Rb2PdClF3 in P1 / r2SCAN / magnetic moment 0.00 μB per atom
intermetallic SmRhBi in Pnma / r2SCAN / average volume per atom 23.1 A^3/atom
Cs2MgHgF6 in Fm-3m, start: r²SCAN / G₀W₀@r2SCAN / minimum direct G0W0 band gap (r2SCAN starting point) 6.79 eV / r2SCAN-based G0W0 direct–fundamental gap difference 0.00 eV
Ca5Ir9Si4 in R-3m / r2SCAN / theoretical E_g 0.00 eV